DFT results

| Formula | Symmetry | System | Theory | Remark | Result | lab value |
|---|---|---|---|---|---|---|
| F6RbTa | R-3m, rhombohedral | - | HSE06 | - | lattice parameter a 5.705 Å; length of lattice vector c 16.03 Å; ρ 4.193 g/cm³; mean nearest-neighbor separation 2.074 Å | - |
| Cd4PbTe5 | Imm2, orthorhombic | - | HSE06 | - | lattice parameter a 4.668 Å; cell parameter along the b axis 24.16 Å; length of lattice vector c 6.672 Å; ρ 5.716 g/cm³; mean nearest-neighbor separation 2.869 Å | - |
| CGaLaScY | Pmmm, orthorhombic | +1.6% biaxial strain in the (001) plane | r2SCAN | - | lattice parameter a 4.609 Å; cell parameter along the b axis 5.083 Å; length of lattice vector c 15.00 Å; ρ 5.025 g/cm³; mean nearest-neighbor separation 2.600 Å; shortest Sc–neighbor distance in the first coordination shell 2.304 Å | - |
| 1T-SiTe2 | - | +1.2% uniaxial strain along [1-100] | r2SCAN+D3(BJ) | - | lattice parameter a 3.807 Å; length of lattice vector c 6.722 Å; ρ 5.630 g/cm³; mean nearest-neighbor separation 2.708 Å; shortest Si–neighbor distance in the first coordination shell 2.708 Å; longest Si–neighbour distance in the first coordination sphere 2.721 Å | unstrained SiTe2 (phase not stated): density = 4.39 g/cm³ |
| B2Fe5Si | I4/mcm, tetragonal | at 12 GPa | PBEsol | - | lattice parameter a 5.403 Å; length of lattice vector c 9.897 Å; ρ 7.562 g/cm³; mean nearest-neighbor separation 2.070 Å; shortest Fe–neighbor distance in the first coordination shell 2.084 Å; longest Fe–neighbour distance in the first coordination sphere 2.140 Å | B2Fe5Si (Cr5B3 type, I4/mcm) at ambient pressure: a = 5.54, c = 10.32 Å |
| AlCr | Pm-3m, cubic | - | PBEsol | - | lattice parameter a 3.016 Å; ρ 4.779 g/cm³; mean nearest-neighbor separation 2.612 Å | - |
| Y5ScSb6 | C2/m | +1.5% biaxial strain in the (001) plane | r2SCAN | - | lattice parameter a 7.658 Å; cell parameter along the b axis 13.26 Å; length of lattice vector c 7.472 Å; ρ 5.683 g/cm³; mean nearest-neighbor separation 3.059 Å; shortest Sc–neighbor distance in the first coordination shell 3.027 Å | - |
| TaIr3Ga2 | P4/mmm | at 5 GPa | r2SCAN | - | lattice parameter a 2.904 Å; length of lattice vector c 10.09 Å; ρ 17.50 g/cm³; mean nearest-neighbor separation 2.620 Å; mean distance between the gallium site and the 8 closest atoms 2.589 Å | - |
| Au2Ni3Zn3 | P-4m2, tetragonal | +0.75% uniaxial strain along [001] | r2SCAN | - | lattice parameter a 3.741 Å; length of lattice vector c 7.583 Å; ρ 11.99 g/cm³; mean nearest-neighbor separation 2.626 Å; shortest Au–neighbor distance in the first coordination shell 2.617 Å; longest Au–neighbour distance in the first coordination sphere 2.710 Å | - |
| Ag3Cl5 | C2/m, monoclinic | +3% uniaxial strain along [010] | r2SCAN | - | lattice parameter a 11.19 Å; cell parameter along the b axis 6.284 Å; length of lattice vector c 7.896 Å; ρ 4.190 g/cm³; mean nearest-neighbor separation 2.456 Å; shortest Ag–neighbor distance in the first coordination shell 2.447 Å | - |
| Cs2PbTe2 | Ibam, orthorhombic | - | HSE06 | - | lattice parameter a 8.456 Å; cell parameter along the b axis 15.62 Å; length of lattice vector c 7.863 Å; ρ 4.658 g/cm³; mean nearest-neighbor separation 3.437 Å | - |
| CrGeMnV | F-43m, cubic | - | PBEsol | doubtful | lattice parameter a 5.760 Å; ρ 8.011 g/cm³; mean nearest-neighbor separation 2.494 Å; shortest Cr–neighbor distance in the first coordination shell 2.494 Å; longest Cr–neighbour distance in the first coordination sphere 2.494 Å | - |
| AlCo2Nd2 | Immm, orthorhombic | at 10 GPa | PBEsol | - | lattice parameter a 4.112 Å; cell parameter along the b axis 5.293 Å; length of lattice vector c 7.476 Å; ρ 8.845 g/cm³; mean nearest-neighbor separation 2.525 Å; shortest Co–neighbor distance in the first coordination shell 2.447 Å | - |
| Ga4Nb3 | Immm, orthorhombic | - | PBEsol | - | lattice parameter a 3.380 Å; cell parameter along the b axis 3.886 Å; length of lattice vector c 17.12 Å; ρ 8.237 g/cm³; mean nearest-neighbor separation 2.503 Å | - |
| Cd2O6Sn3Zn | P4mm, tetragonal | at 4 GPa | rev-vdW-DF2 | - | lattice parameter a 3.969 Å; length of lattice vector c 11.68 Å; ρ 6.698 g/cm³; mean nearest-neighbor separation 2.176 Å; shortest Sn–neighbor distance in the first coordination shell 2.216 Å; longest Sn–neighbour distance in the first coordination sphere 2.335 Å | - |
| GeO4W | Pnna, orthorhombic | +2% biaxial strain in the (001) plane | r2SCAN | - | lattice parameter a 5.657 Å; cell parameter along the b axis 11.65 Å; length of lattice vector c 4.920 Å; ρ 6.566 g/cm³; mean nearest-neighbor separation 1.868 Å; shortest W–neighbor distance in the first coordination shell 1.805 Å | - |
| Zr4Ta2SiC4 | C2/m | at 4 GPa | r2SCAN | - | lattice parameter a 5.816 Å; cell parameter along the b axis 10.02 Å; length of lattice vector c 5.812 Å; ρ 8.463 g/cm³; mean nearest-neighbor separation 2.269 Å; shortest Si–neighbor distance in the first coordination shell 2.388 Å | - |
| Br2CdCl2K2 | I4/mmm, tetragonal | - | r2SCAN | - | lattice parameter a 5.206 Å; length of lattice vector c 16.39 Å; ρ 3.149 g/cm³; mean nearest-neighbor separation 2.830 Å | - |
| Fe2Pt5Zn | I4/mmm, tetragonal | spins ferromagnetic | r2SCAN | - | lattice parameter a 3.896 Å; length of lattice vector c 15.16 Å; ρ 16.64 g/cm³; mean nearest-neighbor separation 2.660 Å | - |
| cubic GeTe | - | - | r2SCAN | - | lattice parameter a 5.975 Å; ρ 6.236 g/cm³; mean nearest-neighbor separation 2.987 Å; shortest Ge–neighbor distance in the first coordination shell 2.987 Å; longest Ge–neighbour distance in the first coordination sphere 2.987 Å | a = 6.01 Å (rocksalt), density = 6.16 g/cm³ (cubic, 298 K) |
| CaPdGaGe | R3m | - | r2SCAN | - | lattice parameter a 4.258 Å; length of lattice vector c 16.02 Å; ρ 5.720 g/cm³; mean nearest-neighbor separation 2.661 Å | - |
| AgInSe2 | R-3m, rhombohedral | - | PBEsol | - | lattice parameter a 3.940 Å; length of lattice vector c 19.33 Å; ρ 7.296 g/cm³; mean nearest-neighbor separation 2.786 Å | a = 3.947, c = 19.884 Å (α-NaFeO2 type, 300 K, metastable high-pressure phase at 1 bar); AgInSe2 (chalcopyrite, I-42d): density = 5.81 g/cm³ (X-ray) |
| C2Cl4 | P21/c | at 2 GPa | HSE06+D3 | - | lattice parameter a 5.197 Å; cell parameter along the b axis 7.473 Å; length of lattice vector c 7.147 Å; ρ 2.261 g/cm³; mean nearest-neighbor separation 1.574 Å; mean radius of the first coordination shell around the chlorine site 1.691 Å | - |
| Mn3Sn | P63/mmc | at 2 GPa | PBEsol | - | lattice parameter a 5.346 Å; length of lattice vector c 4.234 Å; ρ 8.986 g/cm³; mean nearest-neighbor separation 2.489 Å; shortest Sn–neighbor distance in the first coordination shell 2.677 Å; longest Sn–neighbour distance in the first coordination sphere 2.706 Å | - |